When NaNCO (No. 6) is calculated with HSE, the computed min. direct gap is 5.954 eV and the median photon energy of the optical transitions is 8.440 eV.
We ran HSE on Zn3S2Se (No. 186) (pressurized to 6 GPa) and found that its computed min. direct gap is 3.148 eV.
When Ag2TeCl6 (No. 148) ((11-20) biaxial strain, ε = -1%) is calculated with HSE06+D3(BJ), the computed min. direct gap is 3.575 eV.
We ran HSE06+D3 on ScSiTe3 (No. 148) and found that its computed min. direct gap is 1.789 eV.
When C10H8Br2F2N2Pd (No. 2) (pressurized to 0.5 GPa) is calculated with LDA, the computed min. direct gap is 2.260 eV.
When CaMgPb2P4 (No. 82) is calculated with LDA, the computed min. direct gap is 0.456 eV.
We ran RS-DDH on potassium hexafluorobromate(V) (No. 166) and found that its computed min. direct gap is 7.095 eV.
We ran LDA on MgZrCoIn (F-43m) (on the lattice of MgZrIrIn) and found that its computed min. direct gap is 0.886 eV.
When Tl4SiGeS10 (P1) is calculated with r²SCAN, the computed min. direct gap is 1.425 eV.
We ran revPBE0 on C2H6Cl5TaTe (No. 36) (shear strain of +3.6% between the [010] and [001] directions) and found that its computed min. direct gap is 3.569 eV.
When YScC3N6 (Cm) is calculated with DD-PBE0, the computed min. direct gap is 3.752 eV and the median photon energy of the optical transitions is 8.161 eV.
We ran DD-RSH-CAM on Ag2AsOF5 (Imm2) (+2% biaxial strain in the (001) plane) and found that its computed min. direct gap is 6.528 eV and its median photon energy of the optical transitions is 16.36 eV.